DFT results

formula	symmetry	system	theory	remark	result
bare Rh(111) substrate	-	ordered monolayer of the thiol C18H38S (R-SH → RS* + ½ H2, R = octadecyl), molecular coverage 5.36 nm⁻², 1 per periodic cell	rev-vdW-DF2	-	number of tail bonds in the gauche conformation 0 per cell; average number of bonds formed with the substrate 3 per molecule; average S–Rh bond length (molecule–surface) 2.45 angstrom
wurtzite CoO(0001) with 5.7 bridging OH per nm² (a model of cobalt's native oxide) versus methylated amorphous SiO2 (a model of SiOCH), with 2.8 Si-CH3 and 1.4 OH per nm²	-	initial uptake of tricarbonyl(2,3-dimethylbutadiene)ruthenium with no inhibitor, at 10 Pa precursor	transition-state theory on HSE06-D3(BJ)//r²SCAN+rVV10 (no better than guessing on published processes)	r2SCAN+rVV10 missed its lab check on sticking probabilities; first steps on ideal surfaces, not a film's selectivity; one patch of a glass that a learned potential made; the limits are for a further step that takes 1 s or no time; the slab may have a lower form; this approach missed its lab check on selectivity; uptake on SiOCH may be too low; uptake on oxidised Co may be too low	lower bound on log₁₀(r_Co,ox/r_SiOCH) for oxidized Co at 150 °C -4.5; lower bound on log₁₀(r_Co,ox/r_SiOCH) for oxidized Co at 250 °C -3.7; lower bound on log₁₀(r_Co,ox/r_SiOCH) for oxidized Co at 350 °C -3.0; upper bound of the log10 uptake-rate ratio of oxidised Co to SiOCH at 150 °C 3.3; upper bound of the log10 uptake-rate ratio of oxidised Co to SiOCH at 250 °C 4.8; upper bound of the log10 uptake-rate ratio of oxidised Co to SiOCH at 350 °C 5.2
Al/Ta co-substituted rutile TiO<sub>2</sub> (2 Al and 2 Ta per 8 f.u., each replacing one Ti)	-	lowest arrangement found, stress-free, space group Imma, the ideal rutile cell's axes a ≤ b, single domain at 0 K and fixed strain	DFT-PBEsol	the same calculation in r2SCAN+rVV10 missed its lab check; undoped rutile TiO2 comes out much too soft	directionally averaged static relative permittivity ε<sub>r</sub> 71.2; static dielectric tensor component ε<sub>aa</sub> 48.1; ε<sub>b</sub>(0) 48.1; total (ionic + electronic) dielectric constant in the c direction 118
clean molybdenum (110) surface	-	reaction [C5H4N]* + Mo(NtBu)2(NMe2)2 → NMe2* + [C5H4N]Mo(NtBu)2(NMe2)* (Mo(NtBu)2(NMe2)2 = bis(tert-butylimido)bis(dimethylamido)molybdenum) at a full inhibitor layer of pyridine (bound by pyridine → C5H4N* + ½ H2; 4.6 per nm²), less one molecule per cell,, 10 Pa gas pressure, 1.54 nm² cell	transition-state theory on rev-vdW-DF2//r²SCAN+rVV10	not checked against measurements; from a constrained structure, not a true saddle; its electronic state is in doubt; the product can fall back, so it assumes a further step that takes 1 s; with estimated vibrations	log10 of the net rate per site in s⁻¹ at 150 °C, for this reaction in the absence of competing ones -34.3; log10 of the net rate per site in s⁻¹ at 250 °C, for this reaction in the absence of competing ones -31.5; log10 of the net rate per site in s⁻¹ at 350 °C, for this reaction in the absence of competing ones -29.5
reaction CH3OH* → CH3* + OH* on Ir(111) precovered with 1.9 (EtCp) per nm²	-	1.61 nm² of surface per periodic cell	RPBE//rev-vdW-DF2	-	reverse barrier height, E<sub>b</sub>,rev, from products at infinite separation on the surface 2.49 eV; TS energy vs. gas-phase reactant 2.51 eV
gaseous W(O)H	-	name: hydridooxotungsten	ωB97M-V//ωB97X-D3(BJ)	not checked against measurements	VIE 8.39 eV; adiabatic ionization energy (AIE) 7.93 eV; vertical first electron affinity 1.45 eV; EA_adiab 1.48 eV; vertical detachment energy (VDE) of the anion 1.50 eV
corundum (alumina)	-	C substitutional on O paired with a C substitutional on Al, charge +3, atom: O with 1 C at 1.38 Å and 2 Al at 1.91 to 2.12 Å, 1.4 Å from the defect	r²SCAN ΔSCF	such values missed their lab check	O 1s core-level shift (CLS) referenced to the ideal bulk crystal 2.65 eV; O 1s initial-state CLS vs. defect-free bulk 2.75 eV; screening contribution to the O 1s binding-energy shift with respect to the pristine crystal -0.10 eV
amorphous InGaZnO<sub>4</sub> with a low mass density of 5.53 g cm⁻³	-	O atom (bonded to 2 In and 1 Zn; 2.86 Å from the defect) at an O vacancy holding two H (charge +2; as one H on metal and a hydroxyl; the missing O was bonded to 2 In and 1 Zn; nearest metals In at 2.1 Å, In at 2.1 Å, Zn at 2.6 Å, Zn at 3.6 Å and Zn at 3.6 Å)	LAK on r²SCAN geometries	such values missed their lab check; a learned potential made the glass	¹⁷O quadrupolar coupling constant C_Q 3.77 MHz
a Si dangling bond (backed by three Si) near the interface of SiO2 on Si0.75Ge0.25(001) strained to Si	-	0.8 Å into the Si0.75Ge0.25 from interface 2, total charge 0, reaction: Si-H + H2O → Si-OH + H2	DFT-HSE06	one path at one site in one model; not checked against measurements	E<sub>TS</sub> − E<sub>IS</sub> 1.26 eV; backward barrier 1.41 eV; E<sub>FS</sub> − E<sub>IS</sub> -0.15 eV
cubic Y2O3	Ia-3	Si migration by the vacancy mechanism, path: the lowest for long-range travel, on Y's site, paired with a vacancy of Y, charge -2	DFT-PBEsol	a rival form or path lies close; not checked against measurements	lowest eigenvalue of the saddle-point elastic dipole tensor relative to the orientation-averaged ground state (positive for lattice expansion) -19.7 eV; ΔP<sub>2</sub> (ΔP<sub>1</sub> ≤ ΔP<sub>2</sub> ≤ ΔP<sub>3</sub>), principal values of the saddle-point elastic dipole minus the orientation-averaged ground-state dipole, positive = expansive -1.0 eV; largest eigenvalue of ΔP<sub>ij</sub> = P<sub>ij</sub>(saddle) − ⟨P<sub>ij</sub>(ground state)⟩ averaged over orientations (positive for lattice expansion) 1.0 eV
gaseous Ir(Me-amd)(CO)	-	name: carbonyl(N,N'-dimethylacetamidinato)iridium	ωB97M-V//ωB97X-D3(BJ)	not checked against measurements	VIE 6.98 eV; adiabatic ionization energy (AIE) 6.70 eV; vertical first electron affinity 0.57 eV; adiabatic electron affinity (rearranged anion) 1.32 eV; anion vertical detachment energy (after anion rearrangement) 2.63 eV
face-centered cubic cobalt	-	Ni on a lattice site	RPBE	this method missed its lab check	relaxation volume -0.1 Å^3; biaxial strain coefficient of the formation energy, (111) plane, tensile strain positive 2 meV/%; formation energy change per unit tensile strain under [100] uniaxial stress 0 meV/%